| Compound | Symmetry | System | Method | Result |
|---|---|---|---|---|
| FeGa13 | C2/m | - | PBEsol | average DOS within approximately ±0.4 eV of the Fermi level 0.416 states/eV per atom |
| hexagonal dipotassium disulfide | P-62m | - | PBEsol | minimum optical phonon frequency ω_min at the Γ point (imaginary modes negative) 81.54 cm^-1; mean high-frequency relative permittivity 3.231; polarization-averaged long-wavelength refractive index 1.798 |
| β-H2CoO2 | - | +0.8% equibiaxial strain in (0001) | r²SCAN+rVV10 | spin polarization P close to the Fermi level -100 %; highest spin magnetic moment among all atomic sites 2.707 Bohr magnetons; ΔE vs. the undeformed cell 0.613 meV per atom; average in-plane stress (tensile positive) 1.401 GPa |
| B8 aluminum monophosphide | - | +1% equibiaxial strain in (0001) | PET-OMat-S (machine-learned potential) | ΔE vs. the undeformed cell 2.103 meV per atom; average in-plane stress (tensile positive) 1.947 GPa |
| trigonal MoNbCN | P3m1 | ε_[0001] = +1.5%, uniaxial | PBE | average DOS within approximately ±0.2 eV of the Fermi level 0.358 states/eV per atom; avg. Fermi velocity v_F 3.196 10⁵ m/s |
| monoclinic YScSi2O7 | C2 | - | PBEsol | crystallographic density D_x 3.759 g/cm³; average nearest-neighbor distance ⟨d_NN⟩ 1.731 Å; a-axis length 6.689 Å; lattice parameter b 8.675 Å; c-axis lattice parameter 4.695 Å; ∠(a, c) of the conventional cell 101.6 ° |
| tetragonal Mg3SeTe2 | I-4m2 | - | SevenNet-0 (machine-learned potential) | incompressibility 38 GPa |
| monoclinic CoFeB2 | P2_1/m | - | PET-OMat-S (machine-learned potential) | G_H 144.3 GPa; E_VRH 369.3 GPa |